DFT results

crystal; space group; case; functional; remark; ²⁷Al CQ [MHz]; ∫(ρ↑ − ρ↓) dV over the atom's Voronoi cell [electrons]
w-aluminum nitride; -; Al-site Ca complexed with Al-site Si, charge +1, spin 1/2, about C1 symmetry, nucleus: Al with 4 N at 1.86 to 1.94 Å, 1.94 Å from the atom with the most spin; PBEsol on HSE06 geometries; -; 7.76; 0.002
α-aluminium oxide; R-3c, no. 167; Al-site Ga complexed with Al-site Ga, charge -1, spin 1/2, about C1 symmetry, nucleus: Al with 6 O at 1.80 to 1.99 Å, 3.72 Å from the atom with the most spin; r2SCAN on HSE06 geometries; this charge is never the stable one; -4.80; 0.003